formula & system & theory & remark & s-projected atomic spin population (PAW sphere) [electrons] & p-projected spin density integrated over the atomic PAW sphere [electrons] & net spin of d character in the atom's projector augmented-wave sphere [electrons] \\
\hline
low-density a-InGaZnO4 (ρ = 5.24 g/cm³) & In atom (neighbours O at 2.10, 2.15, 2.20 and 2.32 Å; nearest metal Zn at 3.15 Å; 2.25 Å from the defect) with the most spin in its sphere at an O vacancy holding one H (charge 0; as H on metal; the missing O was bonded to 1 In, 1 Ga and 1 Zn; nearest metals Zn at 2.1 Å, Ga at 2.2 Å, In at 2.3 Å, Zn at 2.8 Å and In at 3.0 Å) & r2SCAN & a learned potential made the glass; this form is never the stable one in HSE06 & 0.208 & 0.084 & -0.001 \\